| formula | case | method | remark | energy of the transition state less that on the clean surface, both relative to the gas [eV] |
|---|---|---|---|---|
| the reaction Ru(Me-amd)2(CO)2* → Ru(CH3NC(CH3)NCH2)(Me-amd)(CO)2* + H* on Ru(0001) precovered with 15.7 Zn per nm² | 1.59 nm² cell, Me-amd: N,N'-dimethylacetamidinate | optB88-vdW//rev-vdW-DF2 | the same calculation in rev-vdW-DF2 missed its lab check on clean surfaces' barriers; the clean surface was searched harder than the layer; it binds differently on the clean surface | 4.68 |
| reaction IrCp(CO)2* → IrCp(CO)* + CO* on Ir(111) precovered with 3.7 NH per nm² | supercell area of 1.61 nm² | r2SCAN+rVV10//rev-vdW-DF2 | the same calculation in rev-vdW-DF2 missed its lab check on clean surfaces' barriers; the layer has a lower arrangement that the search missed; the search may have missed a lower arrangement of the layer; it binds differently on the clean surface | 0.82 |
| reaction Rh(acac)(cod)* → Rh(acac)* + cod* on Rh(111) precovered with 5.7 NH per nm² | 1.57 nm² cell, acac: acetylacetonate, cod: 1,5-cyclooctadiene | r2SCAN+rVV10//rev-vdW-DF2 | the same calculation in rev-vdW-DF2 missed its lab check on clean surfaces' barriers; the clean surface's value is doubtful; only an estimate, as no saddle converged; the slab's lower magnetic state isn't used; it binds differently on the clean surface | 2.26 |
| surface reaction Mo((CH3)3CN)2(N(CH3)2)2* -> Mo((CH3)3CN)2(N(CH3)2)* + N(CH3)2* on CH3/Mo(110) at 5.7 CH3 per nm² | supercell area of 1.75 nm² | rev-vdW-DF2 | this method missed its lab check on clean surfaces' barriers; the saddle has no imaginary mode on a rigid slab; getting through the layer probably has a higher barrier; it binds differently on the clean surface | 3.69 |